| Formula | Space group | System | Theory | Remark | Result |
|---|---|---|---|---|---|
| molybdenum | No. 229 | (100) cleavage through a layer of substitutional As on Mo sites, As areal density 2.52 nm⁻², i.e. 1 per 4 in-plane primitive cells, uncharged cell, interlayer spacing 1.58 Å at the cut | RPBE on rescaled r2SCAN geometries | the same calculation in r2SCAN missed its lab check; may be of another magnetic state | E_seg per As atom (bulk → relaxed cleavage surface, negative values weaken cohesion) -2.37 eV; relative change in relaxed cleavage energy compared with the pristine crystal -15.8 % |
| MoSi2 | I4/mmm | cleavage through a sheet of As on Si sites in the (001) plane, C11b structure, 2.44 As per nm² or 1 per 4 primitive cells of the plane, neutral cell, cut between atomic planes 1.33 Å apart, with Si outermost on both sides | PBEsol on rescaled r2SCAN geometries | not checked against measurements | E_seg per As atom (bulk → relaxed cleavage surface, negative values weaken cohesion) -1.54 eV; relative change in relaxed cleavage energy compared with the pristine crystal -11.5 %; relaxed W_sep (total for the two surfaces) 4.67 J/m^2 |